{"compound": "C4CrNbTa4", "space_group": "No. 12", "method": "PET-OMat-S (machine-learned potential)", "remark": "without LO-TO splitting", "highest zone-center phonon [cm-1]": 705}
{"compound": "Ca2Cl3PSn", "space_group": "No. 123", "method": "PET-OMat-S (machine-learned potential)", "remark": "without LO-TO splitting", "highest zone-center phonon [cm-1]": 234}